crystal & symmetry & method & result \\
\hline
Ga2PSb & P3m1 & r2SCAN meta-GGA & lattice constant a 4.082 Å; lattice constant c 6.762 Å; density 4.972 g/cm³; mean distance to the nearest neighbour 2.443 Å; shortest distance from P to its first shell of neighbours 2.369 Å; longest distance from P to its first shell of neighbours 2.463 Å \\
C1 Si7 & Cm & r2SCAN meta-GGA & lattice constant a 13.63 Å; lattice constant b 3.634 Å; lattice constant c 6.329 Å; density 2.491 g/cm³; mean distance to the nearest neighbour 2.142 Å; β of the conventional cell 117.4 ° \\